Computed values

r2SCAN+rVV10 predicts that a polar o-phase (Pca21) HfO₂ (001) film with 6 layers of metal ions and vacuum on both sides (polar axis along c, 1×2 supercell (52 Å²) with 2 OH⁻ adsorbed on the positive surface and 2 H⁺ on the negative surface, 1 Mg substituting for Hf and 1 oxygen vacancy, dopants in the outermost cation layer of the negative polar surface) (remark: not checked against measurements) has an avg. effective CN of Mg of 4.7, an average Mg bond length of 2.048 Å, an average q_Bader(Mg) of 1.70 e, a minimum distance r_min from Mg to the O vacancy site of 2.32 Å and an average change in bond vectors far from the dopants of 0.01 Å.